compound  space group  theory  heat of formation [eV per atom]
Ti2Na2As2O  I4/mmm, no. 139  HSE06+D3  -1.4